{"formula": "Hf5Fe4Pd", "sg": "P4/mmm, No. 123", "case": "(101) facet, 12.1 Å slab", "xc": "HSE06", "work function [eV]": 3.90}
{"formula": "Zn2SeTe", "sg": "P3m1, No. 156", "case": "point defect Sb_Zn (next to 1 Se and 3 Te), 1 of 18 replaced", "xc": "HSE06", "calculated widest gap near the Fermi level [eV]": 1.174, "calculated gap between filled and empty levels [eV]": 0.000, "expt.": "undoped ZnSe0.5Te0.5 (alloy, F-43m): band gap 2.3 eV"}